Calculated properties

Formula; Space group; Theory; Enthalpy of formation [eV/atom]; measured
ordered Cd0.5Hg0.5S0.5Se0.5; Pmm2; PBEsol; -0.40; -
AlPO4; I-4; PBE+D3(BJ)-ATM; -2.62; AlPO4 (phase not stated): formation enthalpy = -1733.8 kJ/mol (single crystal, 298 K)